LuOH (No. 166) by MACE-MPA-0 (machine-learned potential) -> elastic stiffness constant C44 70.64 GPa, Hill-averaged Poisson ratio 0.258, isotropic aggregate V_P 4.645 km s⁻¹, S-wave velocity of the polycrystalline material 2.652 km s⁻¹, Debye temperature from elastic constants 389.4 K
Lu2C3N6 (C2/m) by r2SCAN -> theoretical band gap E_g 2.8 eV
TlSrBaRbI6 (No. 146) by PBEsol -> ΔH_f -1.6 eV/atom
ThCa2TeS3 (No. 38) by r2SCAN -> ρ 4.377 g/cm^3, mean nearest-neighbour (NN) spacing 2.856 Å, unit cell dimension a 4.203 Å, lattice constant b 12.13 Å, c 7.978 Å, mean bond length at the Te site for 4-fold coordination 3.184 Å
Co4WMoAl6 (No. 139), constrained to the Ti6MoWCo4 lattice by revTPSS -> net magnetization 0.2 Bohr magnetons per atom
LaCsSe2 (No. 166) by r2SCAN -> ΔH_f -2.1 eV/atom
RuVHf2 (No. 123) by r2SCAN (remark: not the ground state) -> net magnetization 0.7 Bohr magnetons per atom
MgPt3In2 (P-3m1) by LDA -> D(E) averaged from about 0.2 eV below to about 0.2 eV above E_F 0.368 states/eV per atom